Computed values

HSE06 on r²SCAN geometries run on low-density a-InGaZnO₄ (ρ = 4.75 g/cm³), metal with a share of the trapped electrons at an O vacancy holding one H (charge -1; with two electrons trapped on metals) (remark: such values missed their lab check, which had only other elements; a learned potential made the glass; most sites may ionize in a larger cell; some sites aren't minima in HSE06; some sites include a lasting rearrangement of the glass; most sites are probably less stable than at charge +1) finished: size of the quadrupole coupling C_Q of ¹¹⁵In (mean over 30 sites where that is In) = 296 MHz, size of the quadrupole coupling C_Q of ¹¹⁵In (lowest of 30 sites where that is In) = 119 MHz, size of the quadrupole coupling C_Q of ¹¹⁵In (highest of 30 sites where that is In) = 464 MHz, scatter (1σ) of the size of the quadrupole coupling C_Q of ¹¹⁵In (over 30 sites where that is In) = 96 MHz, size of the quadrupole coupling C_Q of ¹¹⁵In (mean over the 10 sites where it's bonded to 3 O) = 339 MHz
r2SCAN run on amorphous In-Ga-Zn oxide (In:Ga:Zn = 3:2:1), metal with a share of the trapped electrons at an O vacancy (charge 0) (remark: such values missed their lab check, which had only other elements; a learned potential made the glass; some sites may ionize in a larger cell; some sites aren't minima in HSE06; some sites include a lasting rearrangement of the glass) finished: size of the quadrupole coupling C_Q of ¹¹⁵In (mean over the 9 sites where it's bonded to 5 O) = 188 MHz
LAK on r²SCAN geometries run on amorphous indium gallium zinc oxide with an atomic ratio of In:Ga:Zn = 4:1:1, metal atom (of those within 4 Å) whose 1s level changes most at interstitial H (charge +1) (remark: such values missed their lab check, which had only other elements; a learned potential made the glass; some sites aren't minima in HSE06; some sites include a lasting rearrangement of the glass) finished: size of the quadrupole coupling C_Q of ¹¹⁵In (mean over 22 sites where that is In) = 211 MHz, size of the quadrupole coupling C_Q of ¹¹⁵In (lowest of 22 sites where that is In) = 79 MHz, size of the quadrupole coupling C_Q of ¹¹⁵In (highest of 22 sites where that is In) = 343 MHz, scatter (1σ) of the size of the quadrupole coupling C_Q of ¹¹⁵In (over 22 sites where that is In) = 71 MHz, size of the quadrupole coupling C_Q of ¹¹⁵In (mean over the 10 sites where it's bonded to 5 O) = 244 MHz, size of the quadrupole coupling C_Q of ¹¹⁵In (mean over the 12 sites where it's bonded to 6 O) = 184 MHz
r2SCAN run on amorphous InZnO_x (In/Zn = 1/1), metal atom (of those within 4 Å) whose 1s level changes most at an O vacancy (charge +2) (remark: such values missed their lab check, which had only other elements; a learned potential made the glass; some sites aren't minima in HSE06; some sites include a lasting rearrangement of the glass) finished: size of the quadrupole coupling C_Q of ¹¹⁵In (mean over 15 sites where that is In) = 271 MHz, size of the quadrupole coupling C_Q of ¹¹⁵In (lowest of 15 sites where that is In) = 173 MHz, size of the quadrupole coupling C_Q of ¹¹⁵In (highest of 15 sites where that is In) = 397 MHz, scatter (1σ) of the size of the quadrupole coupling C_Q of ¹¹⁵In (over 15 sites where that is In) = 71 MHz, size of the quadrupole coupling C_Q of ¹¹⁵In (mean over the 5 sites where it's bonded to 4 O) = 295 MHz, size of the quadrupole coupling C_Q of ¹¹⁵In (mean over the 8 sites where it's bonded to 5 O) = 254 MHz
r2SCAN run on amorphous In-Zn oxide (In:Zn = 5:1), metal with a share of the trapped electrons at interstitial H (charge -1; with two electrons trapped on metals) (remark: such values missed their lab check, which had only other elements; a learned potential made the glass; most sites may ionize in a larger cell; some sites aren't minima in HSE06; most sites include a lasting rearrangement of the glass; most sites are probably less stable than at charge +1) finished: size of the quadrupole coupling C_Q of ¹¹⁵In (mean over the 14 sites where it's bonded to 5 O) = 232 MHz